First-principles data

crystal & symmetry & case & method & remark & result \\
\hline
reaction Al(CH3)3* → Al(CH3)2* + CH3* on Al-terminated RuAl(100) precovered with 2.5 acac per nm² & - & 1.61 nm² cell, acac: acetylacetonate & harmonic transition-state theory on rev-vdW-DF2 & this method missed its lab check on clean surfaces' barriers & base-10 logarithm of the per-site reverse rate constant in s⁻¹ at 300 °C and unit coverages 1.6 \\
the reaction CH3O* → CH3* + O* on Al-terminated NiAl(100) & - & - & optB88-vdW//rev-vdW-DF2 & the same calculation in rev-vdW-DF2 missed its lab check & E_TS − E_IS, with the adsorbed reactant as initial state 1.48 eV \\
V_O near the a-SiO₂/a-InGaZnO₄ interface & - & 5.6 Å into the amorphous SiO2 from interface 1 & hybrid DFT (HSE06) & one site in one model; one charge is only metastable; includes a wider rearrangement of the stack; an unsure charge correction; this method missed its lab check & E(+2/+1) − E_V, with E_V of amorphous InGaZnO₄ 4.80 eV; E(+2/0) − E_V, with E_V of amorphous InGaZnO₄ 4.22 eV \\
tantalum monocarbide (TaC) & No. 225 & Ga incorporated on the C sublattice, rich limits set by the pure elements or spontaneous vacancies, ignoring other compounds & RPBE on r2SCAN geometries & not checked against measurements & dissolution energy of Ga from bulk Ga (Ta-rich) 4.12 eV; dissolution energy of Ga from bulk Ga (C-rich) 4.54 eV \\